Simulation summary

Crystal, Space group, Functional, Volume [Å³/atom]
Ta6Zn2AlIn3, I4mm, optB88-vdW, 18.0
RuZnGaAl, F-43m, DFT (r2SCAN), 13.9